| formula | symmetry | case | functional | remark | result |
|---|---|---|---|---|---|
| ordered Sr₀.₅Ca₀.₅Zr₀.₅Ti₀.₅O₃ | I4̄, tetragonal | - | r2SCAN | - | calculated band gap Eg 3.29 eV |
| HfZr3O8 | P-42m | +2% biaxial strain in the (001) plane, other dimensions held | HSE06@PBE | - | calculated minimum direct band gap 5.932 eV |
| alpha-quartz silicon dioxide | P3₂21, trigonal | (0001) plane strained biaxially by -1% | PBE | doubtful | harmonic average of the effective mass of holes over crystal directions 3.323 mₑ |
| Sr2FeVO6 | P4/mmm | - | PBE | - | density of states N(E) averaged over approximately EF ± 0.2 eV 0.271 states/eV per atom; spin polarization around the Fermi energy -33.17 %; largest single-site spin moment (m_max) 2.632 μ_B |
| WGa₂B₂ | Imm2, orthorhombic | (100) plane strained biaxially by -2.4% | PBE | - | longest center-to-vertex distance in the B coordination polyhedron 1.700 Å; lattice strain Δd/d0 of the (100) planes 1.696 % |
| Cs3BrI2 | C2/m | at 1.5 GPa | PBEsol | - | electron band mass 0.47 mₑ |
| ordered Mg₀.₅Cd₀.₅Sn₀.₅Ge₀.₅O₃ | R3, rhombohedral | (0001) plane strained biaxially by +1.5% | PBEsol | - | harmonic average of the effective mass of holes over crystal directions 1.964 mₑ; energy difference ΔE with respect to the unstrained lattice 5.286 meV atom⁻¹; ⟨σ∥⟩ (tension positive) 5.256 GPa |
| In2PAs | P3m1 | - | PBE+D4 | - | mean atomic volume 27.0 A^3/atom |